DFT results

[transition-state theory on ωB97M-V//r2SCAN+rVV10] hydroxylated m-HfO2(-111) (2.3 terminal OH nm⁻², 2.3 bridging OH nm⁻²), reaction O-H* + Hf(OtBu)4 → O-Hf(OtBu)3* + tBuOH (first ligand exchange), 1.31 nm² slab cell (remark: r2SCAN+rVV10 missed its lab check on barriers; a higher saddle may lie on the way; crowded by its periodic images; the products lie above the transition state): log10 of the rate constant of crossing the barrier in s⁻¹ (from the adsorbed state, 100 °C) = -3.2, log10 of the rate constant of crossing the barrier in s⁻¹ (from the adsorbed state, 200 °C) = 0.2, log10 of the rate constant of crossing the barrier in s⁻¹ (from the adsorbed state, 300 °C) = 2.4, log10 of the rate constant of crossing the barrier in s⁻¹ (from the adsorbed state, 400 °C) = 4.0
[transition-state theory on r2SCAN+rVV10] OH-terminated α-cristobalite SiO2(101), 4.9 single SiOH/nm², reaction O-AlEt2* + H2O + H2O → O-AlEt(OH)* + C2H6 + H2O (co-reactant's ligand exchange; following O-H* + AlEt3 → O-AlEt2* + C2H6; the grafted Al is bonded to one O and one OH of the surface), 1.63 nm² slab cell (remark: this method missed its lab check on barriers): log10 of the rate constant of crossing the barrier in s⁻¹ (from the adsorbed state, 100 °C) = 4.2, log10 of the rate constant of crossing the barrier in s⁻¹ (from the adsorbed state, 200 °C) = 5.8, log10 of the rate constant of crossing the barrier in s⁻¹ (from the adsorbed state, 300 °C) = 6.9, log10 of the rate constant of crossing the barrier in s⁻¹ (from the adsorbed state, 400 °C) = 7.6